Computed values

A neutral Mg vacancy (site 1 of 3) in Mg3CdZn3O7 (R3m) (42-atom cell) was studied in HSE06 hybrid DFT, where its calculated widest gap near the Fermi level equals 1.536 eV, its calculated gap between filled and empty levels equals 0.095 eV, its net spin moment of the cell equals 2 μB and its largest spin moment on one atom equals 0.587 μB.

Within rev-vdW-DF2, MgSn2O3 (Pmmn) is found to have a calculated widest gap near the Fermi level of 0.927 eV and a calculated gap between filled and empty levels of 0.927 eV.

Within HSE06 hybrid DFT, the point defect Sn_{Sb} (next to 3 Ga and 1 In) in monoclinic InGa5Sb6 (P2, #3) (1-in-12 replacement) is found to have a calculated widest gap near the Fermi level of 0.309 eV and a calculated gap between filled and empty levels of 0.000 eV.

Within HSE06 hybrid DFT, the point defect Pb_{P} (site 2 of 2) in orthorhombic cadmium diphosphide (Pna21, #33) (1-in-16 replacement) is found to have a calculated widest gap near the Fermi level of 0.929 eV and a calculated gap between filled and empty levels of 0.000 eV. In the lab, undoped CdP2 (phase not stated) shows a band gap of 2.02 eV.

Within HSE06 hybrid DFT, the neutral point defect Ge_{Pb} in monoclinic Li2PbGeS3Se (Cm, #8) (supercell of 32 atoms) is found to have a calculated widest gap near the Fermi level of 2.604 eV and a calculated gap between filled and empty levels of 2.604 eV.

The neutral point defect V_{Ag} in orthorhombic AgCrTiS4 (I212121, #24) (supercell of 28 atoms) was studied in r2SCAN meta-GGA (remark: doubtful: the moment doesn't fit the electron count, so bands are partly filled on this k-mesh), where its calculated widest gap near the Fermi level equals 0.275 eV and its calculated gap between filled and empty levels equals 0.000 eV.

A neutral Li interstitial in SrZrTeO6 (P312) (27-atom cell) was studied in HSE06 hybrid DFT, where its calculated widest gap near the Fermi level equals 4.041 eV and its calculated gap between filled and empty levels equals 0.000 eV.

Within HSE06 hybrid DFT, the point defect O_{F} (site 3 of 3) in Ruddlesden-Popper K3Ni2F7 (1-in-14 replacement) (remark: not the ground state; doubtful) is found to have a calculated widest gap near the Fermi level of 2.494 eV.

Within HSE06 hybrid DFT, the neutral point defect V_{In} in monoclinic ScInGaN3 (Cc, #9) (supercell of 36 atoms) (remark: doubtful) is found to have a calculated widest gap near the Fermi level of 1.439 eV.

The point defect Se_{Br} (next to 1 Li) in triclinic LiSnBr3 (P-1, #2) (1-in-18 replacement) was studied in DFT (PBEsol) (remark: doubtful: it relaxed to a cell whose proportions differ from the given one's by over 8%), where its calculated widest gap near the Fermi level equals 1.576 eV and its calculated gap between filled and empty levels equals 0.109 eV.

Within r2SCAN meta-GGA, the point defect Al_{Zn} in orthorhombic SrMgZn2F8 (Cmmm, #65) (1-in-8 replacement) (remark: doubtful: a missing or small moment may come from starting with too little spin, or none) is found to have a calculated widest gap near the Fermi level of 4.908 eV and a calculated gap between filled and empty levels of 0.000 eV.

Within HSE06 hybrid DFT, trigonal YScAlN3 (P3m1, #156) is found to have a calculated widest gap near the Fermi level of 1.034 eV and a calculated gap between filled and empty levels of 1.034 eV.

Within revTPSS, monoclinic Mg2Ga3AlO8 (C2/m, #12) is found to have a calculated widest gap near the Fermi level of 3.149 eV and a calculated gap between filled and empty levels of 3.149 eV.

The point defect Lu_{La} (site 3 of 3) in tetragonal La4Cu4O4SSe3 (P4mm, #99) (1-in-8 replacement) was studied in DD-r2SCANH, where its calculated widest gap near the Fermi level equals 2.961 eV and its calculated gap between filled and empty levels equals 2.961 eV.

tausonite (strontium titanate) was studied in DFT (PBEsol), where its calculated widest gap near the Fermi level equals 1.851 eV and its calculated gap between filled and empty levels equals 1.851 eV. In the lab, it shows a band gap of 3.1 eV (cubic perovskite).

Within DFT-LDA, the point defect Te_{S} (next to 6 Mg) in hexagonal MgPbSSe (P-6m2, #187) (1-in-8 replacement) is found to have a calculated widest gap near the Fermi level of 0.635 eV and a calculated gap between filled and empty levels of 0.635 eV.